Simulation summary

We ran DFT (LDA) on PuP (Fm-3m) and found that its theoretical band gap is 0.0 eV. In experiments on PuP (Fm-3m), the band gap is 0 eV (a metal, no gap). When the (100) ordered GaP0.8Sb0.2 surface (I-4) (13.2 Å thick) is calculated with HSE12s+SOC, the theoretical band gap is 1.6 eV. We ran HISS on the (10-11) Al2Y4La surface (R-3m) (4.5 Å thick) and found that its theoretical band gap is 0.0 eV. We ran hybrid DFT (HSE06) on the (100) CaSr2Ba3 surface (Cmmm) (6.6 Å thick) and found that its theoretical band gap is 0.0 eV. We ran r2SCAN+D3(BJ) on a two-dimensional crystal of RhPCl2 (P3m1) (2-layer slab) and found that its theoretical band gap is 1.4 eV. We ran DFT (LDA) on the (110) Zr6C3N2 surface (C2/m) (14.1 Å thick) and found that its theoretical band gap is 0.0 eV. We ran PBEsol+DMFT on CuAlNi6 (C2/m) and found that its theoretical band gap is 0.0 eV. When the (100) ZnCo2Y2 surface (Immm) (8.1 Å thick) is calculated with hybrid DFT (HSE06), the theoretical band gap is 0.0 eV. We ran hybrid DFT (HSE06) on a (11-20) film of KCuTe (about 11 Å thick (on the ordered crystal's own axes), with Cs for the outermost K) and found that its theoretical band gap is 2.2 eV. When the (100) Sn3PdBa surface (I4mm) (7.3 Å thick) is calculated with DFT (PBEsol), the theoretical band gap is 0.0 eV. When Ru4VHf5 (P4/mmm) is calculated with hybrid DFT (HSE06) (remark: not the ground state; doubtful), the theoretical band gap is 0.0 eV. When the (100) YB surface (Cmcm) (5.3 Å thick) is calculated with r2SCAN+D3(BJ), the theoretical band gap is 0.0 eV. We ran HISS on the (100) surface of Sc3PdGe3 (C2/m) (9.5 Å film) and found that its theoretical band gap is 0.0 eV. When a sheet of Sb2S2Te (R3m) (3 layers) is calculated with rVV10, the theoretical band gap is 0.0 eV. We ran r2SCAN+rVV10 on the (001) NiNbB2 surface (Pnma) (4.1 Å thick) and found that its theoretical band gap is 0.0 eV. When the (100) Cu2LaP2 surface (I4/mmm) (3.9 Å thick) is calculated with DFT (PBEsol), the theoretical band gap is 0.0 eV. We ran hybrid DFT (HSE06) on the (100) Pt2Rh5 surface (I4/mmm) (6.7 Å thick) and found that its theoretical band gap is 0.0 eV. We ran DFT (r2SCAN) on Al2Au3 (R-3m) and found that its theoretical band gap is 0.0 eV. When a two-dimensional crystal of ordered GaTe0.5S0.5 (C2/m) (thickness 1 layer) is calculated with HISS, the theoretical band gap is 2.5 eV. When the (10-10) Co5Mo surface (P-62m) (7.5 Å thick) is calculated with r2SCAN+SOC, the theoretical band gap is 0.0 eV. When Ga7AlGe4O20 (P2) is calculated with DFT (r2SCAN), the theoretical band gap is 3.3 eV. When LuTeH (P-6m2) is calculated with SCAN+rVV10, the theoretical band gap is 1.7 eV. We ran DFT (PBEsol) on the (10-10) GaMg2 surface (R32) (9.2 Å thick) and found that its theoretical band gap is 0.0 eV. We ran hybrid DFT (HSE06) on the (311) L12 Fe3Ge surface (5.4 Å thick) and found that its theoretical band gap is 0.0 eV. When Al2In2AsSb3 (P1) is calculated with DFT (r2SCAN), the theoretical band gap is 0.5 eV. We ran hybrid DFT (HSE06) on IrNb2Si2 (P4/mbm) and found that its theoretical band gap is 0.0 eV. We ran HISS on the (100) Ni8Hf surface (I4/mmm) (7.6 Å thick) and found that its theoretical band gap is 0.0 eV. When the (100) surface of HfAg3 (P4/nmm) (9.6 Å film) is calculated with hybrid DFT (HSE06), the theoretical band gap is 0.0 eV. When the (11-20) GaIn4Te3Se2 surface (R-3m) (4.2 Å thick) is calculated with DFT (PBEsol), the theoretical band gap is 0.0 eV. We ran DFT (PBEsol) on the (100) Sn5Mg2 surface (P4/mbm) (10.4 Å thick) and found that its theoretical band gap is 0.0 eV. When the (11-20) InB2P2As surface (P3m1) (5.2 Å thick) is calculated with SCAN+rVV10 (remark: doubtful: the gap is so narrow that the bands may be crossed or inverted), the theoretical band gap is 0.1 eV. When AgBaSbSe3 (P21/m) is calculated with DFT (r2SCAN), the theoretical band gap is 0.8 eV.